Computed values

HSE06 predicts that ordered Sr0.5Ca0.5TiO3 (space group I-42m) (remark: doubtful: it includes the strain energy of another functional's geometry) has a ΔH_mix relative to SrTiO3 (I4/mcm) and CaTiO3 (I4/mcm) of 7.890 meV atom⁻¹.